Calculated properties

compound	symmetry	method	remark	lowest optical phonon frequency at Γ (imaginary shown as negative) [cm^-1]
BaCrMoO6	Cm	MACE-MPA-0 (machine-learned potential)	doubtful: it relaxed to a cell whose proportions differ from the given one's by over 8%	55.21